DFT results

## BaGa2O(BO3)2(01-12) surface (space group R32, no. 155), terminated by O (out of OB), with B (out of OB) and O beneath, from the bulk band edges
r2SCAN results
ionisation energy: 7.96 eV

## M-diniobium pentoxide (space group I4/mmm, no. 139), Va_{O}, crystallographic site 16l, atomic coordinates 0.07, 0.21, 0
r2SCAN with HSE06 band edges results
remark: further charges may be stable; By its imaginary polar vibration the perfect crystal would distort at 0 K, and these numbers are for the undistorted form
(+2/+1) level relative to the valence band maximum: 2.84 eV
(+2/+1) level's depth below the conduction band minimum: 0.01 eV
(+1/0) level relative to the valence band maximum: 2.85 eV
(+1/0) level's depth below the conduction band minimum: 0.00 eV

## Cu2HfTe2S (space group C2/m, no. 12), Hf_{Cu}, most favourable growth environment for this defect, position 4i, (x, y, z) = (0.05, 0, 0.14)
r2SCAN with HSE06 band edges results
remark: further charges may be stable
energy of formation for net charge +3 with the electron chemical potential at the VBM: 2.62 eV
energy of formation for net charge +2 with the electron chemical potential at the VBM: 2.33 eV
energy of formation for net charge +1 with the electron chemical potential at the VBM: 2.49 eV
energy of formation for net charge 0 with the electron chemical potential at the VBM: 2.86 eV

## zinc selenite (ZnSeO3) (space group Pnma, no. 62), F_{O}, 8d: 0.19, 0.08, 0.37
r2SCAN with HSE06 band edges results
unpaired-spin count for q = +1: 0.00
unpaired-spin count for q = 0: 1
unpaired-spin count for q = -1: 0.00